Simulation summary

| Formula | Case | Theory | Remark | Free-energy increase ΔG at 25 °C between the two states identified by ωB97M-V as setting the barrier [kJ mol⁻¹] |
|---|---|---|---|---|
| the aqueous cleavage of the Si-Ge bond of SiH(GeH3)2-GeH3 (a cluster model of SiGe) by HF2⁻ with NH4⁺ | 3 further explicit waters, etchant at 1 mol/L, its parts already together, associative path | B3LYP-D4/C-PCM | this method missed its lab check; ωB97M-V's barriers for Ge and SiGe are far above those from measured etch rates | 109.4 |
| aqueous Ti(OH)₃-OTi(OH)₃ + HF₂⁻ reaction (Ti–O cleavage, TiO₂ cluster model) | with 3 extra explicit water molecules and 1 M etchant, route where the new group first attaches to the metal | B3LYP-D4/C-PCM | this method missed its lab check; the metal has fewer neighbors than in many solids, so may react far more easily than its film; the metal may hold too few waters; ωB97M-V's barriers on metals are below measured ones; forms with a further bridge, which can be much lower, were left out | 50.3 |